Formula & Space group & Functional & Volume [Å³ per atom] \\
\hline
Ni6Zn5In & Immm, no. 71 & DFT (r2SCAN) & 12 \\